DFT results

zincblende AlP (F-43m), Si incorporated on the P sublattice, charge state -1 / GGA-PBEsol / isotropic on-site force constant of Si: 12.6 eV/Å²
hcp Ru(0001) / D022 Al3Hf(112) junction, layers listed bottom to top, 14:3 commensurate supercell, up to 2.9% strain, close-packed directions misaligned by 25° between successive crystals / r2SCAN + Landauer transport (remark: this method missed its lab check on sharp joins of pure metals; an idealized interface) / AR: 2.37 fΩ m² / mean probability of electron backscattering into the lower Ru for incidence from that side: 84.1 % / R̄ for electrons incident from the upper Al3Hf: 43.0 % / Landauer conductance per unit cross-sectional area: 0.2685 ×10¹⁵ S/m²
AlSc (Pm-3m), F at a vacancy trap on the Sc sublattice, F with 2 Al and 3 Sc neighbors / r2SCAN+rVV10 on rescaled r2SCAN geometries (remark: not checked against measurements) / ZPE-uncorrected E_bind(F_i–vacancy) with attraction taken as positive: 0.34 eV / zero-point-corrected vacancy binding energy E_bind of interstitial F (ZPE from r2SCAN, positive when binding is favorable): 0.34 eV
(100)-(2×1) Si0.5Ge0.5 with one Cl on each dimer atom, etch step (*Ge)2GeCl2 + Cl2(g) → (*Ge)GeCl3 + *GeCl (Cl2 breaking the Ge-Ge back bond; once the site has reacted with 1 Cl2), at a site where one Ge atom starts bonded to Cl at 2.14, Cl at 2.25, Ge at 2.43, Ge at 2.53 Å, 1.22 nm² cell / RPBE//r2SCAN+rVV10 (remark: not checked against measurements; includes the strain of a crowded layer; one random arrangement of the alloy) / reactant adsorption energy before reaction (negative means binding): 0.12 eV / reaction energy relative to the separated reactants: -1.27 eV
(100) silicon with a 2×1 dimer reconstruction and every dimer atom singly Cl-terminated, etch step (*Si)2(*SiCl)SiCl + MeOH(g) → (*Si)2(*SiCl)Si(OCH3) + HCl(g) (MeOH replacing Cl), cell area 1.18 nm² / r2SCAN+rVV10 (remark: not checked against measurements) / E_ads of the reactant (negative if bound): -0.20 eV / relative energy of the separated products (separated reactants = 0): 0.04 eV / ΔE (separated reactants → adsorbed products): 0.03 eV / desorption energy E_des of the volatile product: 0.01 eV
the reaction MoI2* → MoI* + I* on Mo(110) precovered with 10.7 N per nm², 1.12 nm² cell / RPBE//rev-vdW-DF2 (remark: this method puts whole depositions too far uphill; the surface itself rearranges; the layer rearranges into a lower form than its reference; the layer has a lower arrangement that the search missed) / reaction energy with each species adsorbed separately: -0.06 eV
AlIr (Pm-3m), Pt_Al at the (110) APB, displacement vector 1/2[1-11], after lateral displacement from the ideal structure / r²SCAN (remark: not checked against measurements; the reference site may not be converged) / ΔE_seg (site adjacent to the fault plane, nearest position, negative = segregation favored): -0.418 eV
gas-phase reaction ZnH(NHtBu) → ZnH(NH2) + Me2C=CH2 / transition-state theory on ωB97M-V//PBE0-D3(BJ) (remark: not checked against measurements) / log10(k∞/s⁻¹) at 200 °C: -17.2 / log10(k∞/s⁻¹) at 300 °C: -11.8 / log10(k∞/s⁻¹) at 400 °C: -8.1
amorphous SiO2 with free OH (rearranged, 5.5 HF adsorbed per nm²), reaction HF(g) → HF(surface, split or whole), 1.45 nm² supercell / rev-vdW-DF2//r2SCAN+rVV10 (remark: not checked against measurements; a rebuilt layer, which a real surface needn't reach; its edge-sharing tetrahedra may be unusually reactive; one patch of a glass that a learned potential made) / mean energy of reaction for building up this coverage from zero: -1.14 eV / mean energy of reaction for raising the coverage from 4.1 per nm² to this value: -0.63 eV
unsupported monoclinic θ-Al2O3(100) film (C2/m, 6 cation layers), indexed using lattice parameters 11.8, 2.9 and 5.6 Å, 2×1 simulation cell, 2 NH3 per 33 Å² added to each of the two surfaces / LDA on r2SCAN+rVV10 geometries (remark: not checked against measurements; some molecules are loosely bound and turn easily; sensitive to the arrangement of H) / absolute vacuum-level difference between the two surfaces: 0.01 eV
loss of F⁻ from GeOF2 on gas-phase electron attachment to leave neutral GeOF / PBE0-D3(BJ)//ωB97X-D3(BJ) (remark: not checked against measurements) / thermochemical threshold Eth(0 K): 1.12 eV
CH3CHCH2* → CH3CHCH* + H* step on the Si-terminated RhSi(011) slab (MnP prototype, axes b < a < c) / rev-vdW-DF2 / C-H bond length in the transition state (breaking bond): 1.69 Å / transition-state imaginary-mode wavenumber with immobile slab atoms, sign dropped: 795 cm^-1 / net adsorbate charge at the transition state from Bader analysis: -1.22 e / E_ZPE(TS) − E_ZPE(IS): -0.16 eV
hydroxylated monoclinic ZrO2 (-111) surface with 4.5 bridging OH/nm², after uptake of 6.0 HCl/nm², 1.33 nm² supercell / r2SCAN+rVV10 (remark: a rebuilt layer, which a real surface needn't reach) / initial-state mean Bader charge of the surface oxygen atoms that go on to bond 1 added H: -1.28 e / avg. Bader partial charge, surface O carrying 1 added H, after modification: -1.29 e / mean d(O–Zr) of intact back bonds, pre-modification, surface O receiving 1 added H: 2.139 Å / mean bond distance from surface O carrying 1 added H to its back-bonded Zr neighbors, intact bonds, after modification: 2.275 Å
hydroxyl-covered monoclinic HfO2(-111) with OH densities of 2.3 nm⁻² (terminal) and 2.3 nm⁻² (bridging), Br atom (in Br2Hf; bonded to Hf, and to Hf of the surface; accepting an H bond from O) of the adsorbed product of the step O-H* + O-HfBr3* → (O)2HfBr2* + HBr (earlier: HfBr4 binds at O-H and loses Br as HBr), adsorbed at an areal density of 0.76/nm² / HSE06 ΔSCF on r2SCAN+rVV10 geometries (remark: its lab check passed, but had no case like this; the product may have lower forms) / Br 3d5/2 core-level binding energy (CLBE, from the surface's pre-adsorption vacuum level, aligned to one measured peak): 73.78 eV
SiH2OH adsorbate on Ru/Si-terminated RuSi(110) in the CsCl structure / rev-vdW-DF2 (remark: this method missed its lab check) / reaction energy to form it from the gases H2O, SiH4 and H2: -2.15 eV
O adatom on freestanding 1L-WS2 (2H, biaxial strain ε = +2%) / dielectric-dependent range-separated hybrid r2SCAN / preferred charge state when the Fermi level lies at the middle of the band gap: 0.00 e / only thermodynamically stable charge state: 0.00 e
gas-phase reaction B(CF3)Cl2 → BCl2 + CF3 / r2SCAN-D4//PBE0-D3(BJ) (remark: not checked against measurements) / BDE_298: 382.2 kJ mol⁻¹
C adlayer on the Si-terminated Mo3Si(110) surface, supercell area of 1.35 nm² / optB88-vdW//rev-vdW-DF2 (remark: not checked against measurements) / average formation energy per adsorbed species at 0.7 per square nanometre, relative to CH4 and H2 in the gas phase: 2.44 eV
amorphous InGaZnO4 with a low mass density of 5.53 g cm⁻³, O atom (neighbours In at 2.06 Å (which has 5 O), In at 2.08 Å (5 O), In at 2.11 Å (5 O); 2.65 Å from the defect) at interstitial H (charge 0; as H on metal; nearest metals In at 2.1 Å, In at 2.7 Å, In at 2.8 Å, Zn at 3.0 Å and In at 3.4 Å) / HSE06 on r2SCAN geometries (remark: a learned potential made the glass; this form is never the stable one in HSE06) / spin-up minus spin-down s-electron count in the atomic PAW sphere: 0.001 electrons / l = 1 projected spin population in the atom's PAW augmentation sphere: 0.019 electrons
B1-phase GaN with In occupying 50% of cation sites, 0 GPa, Ga24In24N48 quasirandom supercell, single configuration / HSE06 on r2SCAN+rVV10 geometries (remark: the same calculation in r2SCAN+rVV10 missed its lab check) / E − Ewz: 708.2 meV per formula unit
gaseous ReO(NH2), name: amidooxorhenium / binary-encounter-Bethe (BEB) theory on Hartree-Fock orbitals with an ωB97M-V threshold (remark: not checked against measurements; Hartree-Fock's electronic state may differ from DFT's) / total electron-impact ionization cross section Q_ion(10 eV): 0.244 Å² / total electron-impact ionization cross section Q_ion(12 eV): 0.732 Å² / total electron-impact ionization cross section Q_ion(15 eV): 1.69 Å² / total electron-impact ionization cross section Q_ion(20 eV): 3.55 Å² / total electron-impact ionization cross section Q_ion(30 eV): 6.18 Å² / total electron-impact ionization cross section Q_ion(50 eV): 8.34 Å²
a-Si3N4 with 4.3 NH2/nm² and 4.3 NH/nm², tetraisopropoxohafnium adsorbed on a full inhibitor layer of acetic acid (bound by AcOH + NH2* → C2H3O2* + NH3; 4.3 per nm²), A = 1.16 nm², P = 10 Pa / transition-state theory on optB88-vdW//r2SCAN+rVV10 (remark: not checked against measurements; crowded by its periodic images; one patch of a glass that a learned potential made; the slab has a lower form; with estimated vibrations) / log10 θeq of the intact molecule at 250 °C, neglecting reactions: -6.6
uncharged aqueous species [ZnCl2(H2O)2], singlet tetrahedral complex / B3LYP-D4/C-PCM with no outer waters / harmonic wavenumber of the highest-frequency mode: 3809 cm^-1
amorphous ternary oxide containing indium and gallium in a mole ratio of 1 to 5, Ga atom (bonded to 4 O; 3.93 Å from the defect) at an O vacancy (charge 0; the missing O was bonded to 1 In and 2 Ga; nearest metals In at 1.5 Å, Ga at 1.8 Å, Ga at 2.5 Å, Ga at 3.4 Å and Ga at 3.7 Å) / LAK on r2SCAN geometries (remark: such values missed their lab check; a learned potential made the glass; the sign means little, as η is near 1) / ⁷¹Ga quadrupolar coupling constant C_Q: -27.0 MHz
rutile-type TiO2(110) slab with 5.2 HBr per nm² adsorbed on its originally bare surface, removal of one surface atom as TiBr4(g), 1.15 nm² supercell / RPBE//r2SCAN+rVV10 (remark: not checked against measurements; an upper bound; sensitive to the slab's thickness) / E_rem, lowest value among the sites found, any ligands sourced from the surface: -1.39 eV
beta-Ga2O3 (C2/m), Al on Ga's site next to interstitial O, charge -1, spin 1/2, on the Ga site with 6 O at a mean 2.00 Å, about C1 symmetry, nucleus: Al with 6 O at 1.81 to 2.02 Å, part of the defect, 3.47 Å from the atom with the most spin / r2SCAN on HSE06 geometries (remark: this charge is never the stable one; the isotropic part lacks core polarization) / isotropic ²⁷Al HFCC: -3.21 MHz / ²⁷Al anisotropic hyperfine constant b (A∥ = a + 2b): 0.97 MHz
the gas-phase reaction AuMe3(PMe3) + NH3 → AuMe2(NH2)(PMe3) + CH4 / PBE0-D3(BJ) / imaginary frequency of the transition state (absolute value): 183 cm^-1 / breaking N-H bond length in the transition state: 1.043 Å / breaking Au-C bond length in the transition state: 2.799 Å / length of the incipient C-H bond at the first-order saddle point: 1.999 Å / length of the incipient Au-N bond at the first-order saddle point: 2.233 Å
bare (001) surface of C54-TiSi2, intact adsorbed RuCp2, adsorbed at an areal density of 0.64/nm² / r2SCAN on r2SCAN+rVV10 geometries (remark: the thin slab distorts; the surface is metastable, as it has a lower form; partly dissociated, with a bond stretched by over 18%) / Φ (with adsorbate): 3.53 eV
zincblende InP (F-43m), F incorporated on the P sublattice, q = +2, F relaxed off-site, no electron–phonon scattering / PBEsol (partly with r2SCAN force constants) + T-matrix and Boltzmann transport (remark: the same calculation in r2SCAN missed its lab check on dopants that give free carriers; the defect's scattering is probably a little low; rough, as an atom is too loosely held to be harmonic) / defect concentration for a 10% reduction in lattice thermal conductivity at 300 K: 4.2e+17 per cm³ / defect concentration for a 50% reduction in lattice thermal conductivity at 300 K: 1.1e+19 per cm³
amorphous In-Ga-Zn oxide (In:Ga:Zn = 10:1:1), In atom (bonded to 6 O; 2.70 Å from the defect) at interstitial H (charge -1; as a hydroxyl; nearest metals In at 2.4 Å, In at 2.5 Å, In at 2.6 Å, In at 2.7 Å and In at 2.9 Å) / r²SCAN (remark: such values missed their lab check, which had only other elements; a learned potential made the glass; the structure isn't a minimum in HSE06; it may ionize in a larger cell; metals trap two of the electrons, and in HSE06 such forms are almost never as stable as charge +1; includes a lasting rearrangement of the glass) / quadrupole coupling constant C_Q of ¹¹⁵In: 158 MHz / η (EFG): 0.87
SiClI(ads) → SiI(ads) + Cl(ads) on Si-terminated NiSi2(111) / r2SCAN+rVV10//rev-vdW-DF2 (remark: not checked against measurements) / reaction energy with each species adsorbed separately: -0.43 eV
gas-phase reaction SbCl2(hmds) → SbCl2 + hmds, hmds: bis(trimethylsilyl)amido / ωB97M-V//PBE0-D3(BJ) (remark: not checked against measurements) / BDE_298: 305.8 kJ mol⁻¹ / reaction free energy at 298 K and 1 bar: 240 kJ mol⁻¹ / reaction free energy at 500 K and 1 bar: 195 kJ mol⁻¹ / reaction free energy at 700 K and 1 bar: 151 kJ mol⁻¹